Task: estimate the ωB97X-D3(BJ) result for the gas-phase oxidative addition IrCp + H2O → IrHCp(OH).
Answer: partial charge on the product's iridium atom (Hirshfeld scheme) 0.15 e

Q: What does ωB97X-D3(BJ) give for IrCl3 + SiH2Cl2 → IrH(SiHCl2)Cl3 (gas phase, oxidative addition) (remark: a species has a lower, rearranged form; a species is a high-lying triplet, not what would really form)?
A: The partial charge on the product's iridium atom (Hirshfeld scheme) is 0.23 e.